Within revM11, Ag3TaSeTe3 (space group R3m) is found to have a calculated band gap of 4.45 eV. C$_{14}$H$_{20}$CuF$_{12}$N$_2$O$_2$ (space group P2/c) (pressurized to 1.5 GPa) was studied in r2SCAN+D3(BJ)-ATM, where its magnetic moment equals 0.02 Bohr magnetons per atom. MnCu$_4$Zn$_5$ (space group P4/mmm) was studied in PET-OMat-S (machine-learned potential), where its stiffness matrix element C44 equals 80.25 GPa, its isotropic Poisson ratio (VRH) equals 0.320, its aggregate compressional wave velocity V$_P$ equals 4.532 km s⁻¹, its transverse wave speed c$_T$ in a polycrystalline solid equals 2.333 km s⁻¹ and its θ$_D$^el equals 330.5 K. Zr$_2$OsSi$_2$ (space group C2/m) (keeping the Zr$_2$FeSi$_2$ lattice) was studied in vdW-DF3-opt1, where its calculated band gap equals 0.00 eV.